First-principles data

We ran r2SCAN on the P(N)-F(i) associate in wurtzite gallium nitride (charge +3, C1 symmetry, local vibrational mode: the highest of 5, mainly a stretch of N-P) (remark: the structure may be metastable in r2SCAN) and found that its harmonic wavenumber is 854 cm-1 and its harmonic wavenumber (¹⁵N in place of ¹⁴N at an N 1.71 Å from the defect's P) is 834 cm-1.

We ran RPBE ΔSCF on r2SCAN+rVV10 geometries on a C atom (bonded to H, 2 C and Hf) of intact adsorbed HfCp(NMe2)3 on clean Si-Co-Si trilayer-terminated CoSi2(111) (adsorption density 0.91 nm⁻²) (remark: not checked against measurements; partly dissociated, with a bond stretched by over 18%; the hole is probably overscreened in this small cell; a charge-transfer final state, so the main line may lie higher) and found that its core-level C 1s binding-energy shift (relative to C bonded to H, 2 C and Hf in gaseous HfCp(NMe2)3, after adding the adsorbate-free surface's work function) is -0.71 eV.

We ran r2SCAN+rVV10 on a C atom (in C5MoO5; bonded to O and Mo; one of 3 alike) of the adsorbed product of the step Mo(CO)6 → Mo(CO)5* + CO* on clean Co(0001) (adsorption density 1.19 nm⁻²) (remark: the product may have lower forms) and found that its bond length C-O is 1.14 Å, its bond length C-Mo is 2.04 Å and its height above the adsorbate-free surface's top heavy atom is 3.1 Å.

We ran RPBE on the Cu_Al substitutional defect at the coincidence interface between RuAl(110) and O-terminated SiO2(0001) (α-quartz) (solute coverage 1 atom per 1.26 nm², 10:6 coincidence cell, 0° rotation, SiO2 strained 1.1% and -1%) (remark: the same calculation in r2SCAN missed its lab check; an idealized interface, with no sites tried inside the SiO2; the partner has distorted; the host has moments that may be an artifact; the interface was relaxed in a higher electronic state; the conductor would break within itself first; the fracture surfaces are metastable; the bare oxygen-rich face may have a lower form) and found that its Rice-Wang change in the work of separation per solute atom (negative if embrittling) (solute on the RuAl fracture surface) is -0.67 eV.

When a 3-atom Ni cluster on monolayer 1T-PtSe2 (unreacted with the surface) is calculated with PBEsol (remark: the same calculation in r2SCAN+rVV10 missed its lab check; rests on an intact structure that is metastable against reacting with the surface), the energy of the heaped or upright form less the flat-lying form is 1.07 eV.

We ran binary-encounter-Bethe (BEB) theory on G0W0 levels//ωB97X-D3(BJ) on gaseous Al(SiH3)2 (name: bis(silyl)aluminium) (remark: not checked against measurements) and found that its total electron-impact ionization cross section at 50 eV is 14.0 Å², its total electron-impact ionization cross section at 70 eV is 13.6 Å², its total electron-impact ionization cross section at 100 eV is 12.3 Å², its total electron-impact ionization cross section at 200 eV is 8.72 Å², its total electron-impact ionization cross section at 500 eV is 4.71 Å² and its total electron-impact ionization cross section at 1000 eV is 2.75 Å².

When the conversion of surface-bound (CH3)3CNH2 to surface-bound CH3C(CH2)(CH3)NH2 and one H adatom on Rh(111) with acac preadsorbed at an areal density of 1.9 nm⁻² (1.57 nm² cell, acac: acetylacetonate) is calculated with harmonic transition-state theory on rev-vdW-DF2 (remark: this method missed its lab check on clean surfaces' barriers; any barrier to entering the layer is left out; may be too fast, as any rise to the separated fragments isn't counted), the log10 of the reaction probability per collision from the gas (300 °C, if the layer doesn't block it) is 0.0.

When initially clean TiN(100) after adsorption of 8.4 I atoms per nm² (0.71 nm² supercell) is calculated with r2SCAN+rVV10 (remark: from a provisional projection), the mean I-Ti ICOHP (added I bonded to 1 Ti) is -2.12 eV and the mean I-Ti bond order ICOBI (added I bonded to 1 Ti) is 0.45.

When a Ga atom (bonded to 4 O at 1.83 to 1.91 Å) (the 3rd highest in coupling of 3 such) in amorphous In-Ga-Zn oxide (In:Ga:Zn = 1:4:1) (defect-free, quenched sample 8) is calculated with r2SCAN (remark: such values missed their lab check; a learned potential made the glass), the quadrupole coupling C_Q of ⁷¹Ga is -20.1 MHz and the field-gradient asymmetry η is 0.30.

When Al on Ga's site next to interstitial F in InGaZnO4 (P2/m) (with its cations ordered, net spin 2 μB at charge +1 and 1 μB at charge 0) is calculated with HSE06 (remark: the same atoms are lower as another defect; the carrier changes its orbital on the way; from an extrapolated curve; such barriers missed their lab check, and real ones can be far lower), the Marcus capture barrier (electron capture at charge +1) is 0.33 eV, the classical capture barrier from the configuration-coordinate curves (hole capture at charge 0) is 0.13 eV and the Marcus capture barrier (hole capture at charge 0) is 0.14 eV.

We ran PBEsol + harmonic transition-state theory on rescaled r2SCAN geometries and vibrations on interstitial iodine diffusion in Ni3Si (trinickel silicide) (Pm-3m, no. 221) (host Si pushed off its site and replaced by I in the relaxed initial state) (remark: not checked against measurements; the lowest interstitial has a host atom off its site, which may take a high barrier to reach; the whole cell distorts with the interstitial, so it may depend much on the cell's size; the small cell strains the interstitial, raising its energy; the small cell strains the saddle, raising its energy; one saddle of the network is mostly a move of host atoms, with an assumed prefactor; a lower path may have been missed; most of the impurity would be trapped at vacancies, so a measured diffusivity would be lower; reaching this path from the most stable site may cost more) and found that its log10 of the diffusivity in m²/s (100 °C) is -35.0, its log10 of the diffusivity in m²/s (400 °C) is -23.0, its log10 of the diffusivity in m²/s (800 °C) is -17.5, its activation energy of diffusion (Arrhenius slope at 400 °C) is 1.98 eV and its log10 of the diffusion prefactor D0 in m²/s (400 °C) is -8.2.

We ran r2SCAN on HSE06 geometries on the Mo(Ti) defect in tetragonal strontium titanate (I4/mcm, no. 140) (charge +1, spin 1/2, about C1 symmetry, nucleus: O with 1 Mo at 1.89 Å, 1 Ti at 2.10 Å and 2 Sr at 2.72 to 2.73 Å, 1.89 Å from the atom with the most spin) (remark: some of the distortion may be the host's own) and found that its quadrupole coupling eQVzz/h of ¹⁷O is -0.43 MHz and its net spin on the atom (in its Voronoi cell) is -0.014 electrons.